Formula & System & Functional & Remark & Harmonic frequency ω [cm^-1] \\
\hline
hydroxylated α-cristobalite SiO2(101) (single silanols, 4.9 OH/nm²) & band of the torsion of OH bonded to Hf (one mode per cell) at the reacting site before the step Hf-O-H* + SiH(NMe2)3 → Hf-O-SiH(NMe2)2* + HNMe2 (earlier: HfCl4 binds at O-H and loses Cl as HCl, then H2O replaces the grafted group's Cl with OH, releasing HCl (three times)), 1.6 nm² cell & GGA-PBEsol & such values missed their lab check in r2SCAN+rVV10; less sure, as it couples to atoms that were held & 419 \\